HfTa₂Al₂ in P4/mbm, (101) surface, film thickness 10.8 Å by r2SCAN+SOC (remark: doubtful: it includes the strain energy of another functional's geometry) → γ_surf 2.47 J/m^2
ordered Sb₂Se₀.₅Te₂.₅ in Imm2, (010) surface, film thickness 12.3 Å by PBEsol (remark: doubtful: the cells may differ in a second way, such as a distortion that only some of them made, so their differences needn't come from the stated change) → γ_surf 0.07 J/m^2
Y₅Pd₄In in P4/mmm, (101) surface, film thickness 3.4 Å by rev-vdW-DF2 → work function φ 3.45 eV
Cd2STe in Pmc21, (010) surface, 7.5 Å film by MS1 (remark: doubtful: it includes the strain energy of another functional's geometry) → γ_surf 0.22 J/m^2
CaMgPt₂Al, slab cut parallel to the (100) plane, thickness ≈ 10 Å, Ga substituted for the outermost Al by HSE06 → work function φ 3.66 eV
Ti₆GeSi₂ in P31m, point defect Mn_Ti (11-fold site), 1 out of 18 by HISS → DOS spin polarization near EF -11.34 %, net spin magnetic moment per cell 2.73 μB, largest local spin magnetic moment μ_spin 4.324 μB
HfTaCN in P3m1 by PBEsol → DOS within ~0.4 eV of EF 0.200 states/eV per atom
VNi2Al3 in P4/mmm, (110) surface, 3.9 Å film by WC → DOS within ~0.2 eV of EF 0.700 states/eV per atom
TaB2 in I41/amd, (100) surface, 4.8 Å film by HSE06 (remark: doubtful: it includes the strain energy of another functional's geometry) → γ_surf 2.91 J/m^2
Ca2PtAu in Fm-3m, Y substituting for Ca, 1 in 16 by PET-OMat-S (machine-learned potential) → energy of substitution -0.48 eV
TiCo2Al5 in I4/mmm, Ni substituting for Co, 1 in 8 by r2SCAN+rVV10 → DOS within ~0.4 eV of EF 0.427 states/eV per atom
Mg₃Y₃PtCuZn in P3, neutral point defect Mgᵢ, 27 atoms per supercell by PBEsol → DOS within ~0.4 eV of EF 0.678 states/eV per atom
MgSbSe₂I in C2/m by EV93 → calculated direct band gap 1.552 eV
AgCd₂GaS₄ in I4̄2m, (100) surface, film thickness 5.7 Å by HSE12 → VBM depth below vacuum 7.02 eV
ZrFe₅Ga₇ in C2, neutral point defect V_Ga (next to 6 Fe, 7 Ga and 1 Zr), relative to the pure elements, supercell of 26 atoms by HSE06 (remark: doubtful: it includes the strain energy of another functional's geometry) → formation enthalpy 2.05 eV
RbFeMo2O8 in P-3, (10-10) surface, 14.8 Å film by HSE06 (remark: not the ground state) → EA 4.01 eV
GeSnSiC₃ in P1 by HSE06 (remark: doubtful: it includes the strain energy of another functional's geometry) → ΔH_mix relative to GeSi₂C₃ (Cm) and GeSn₂C₃ (Cm) 69.79 meV atom⁻¹
TaSn₃SSe₇ in P3m1, point defect Te_S, 1 out of 4 by r2SCAN+D3(BJ) → DOS within ~0.4 eV of EF 0.194 states/eV per atom
Rb₂NaMnF₆, slab cut parallel to the (100) plane, approximately 12 Å thick by PBEsol → lattice parameter along the a axis 5.873 Å, unit-cell parameter b 8.738 Å, average nearest-neighbor distance ⟨dNN⟩ 2.143 Å, geometric thickness (center to center of the outermost atoms) 11.24 Å
Y2Sc2CSb2 in I4/mmm, (100) surface, 8.9 Å film by PBEsol → work function φ 3.40 eV
Rh₂In₉ in P2₁/c, (001) surface, film thickness 4.8 Å by HSE06 (remark: doubtful: it includes the strain energy of another functional's geometry) → γ_surf 0.85 J/m^2
SrZrPdTe₃ in P2₁/m, (010) surface, film thickness 4.1 Å by r2SCAN → γ_surf 0.44 J/m^2
Cs₂KMoBrCl₅ in I4mm by HSE06 → calculated energy band gap 3.58 eV
Lu₂ZrTiO₇ in Imma by HSE06 → calculated energy band gap 4.12 eV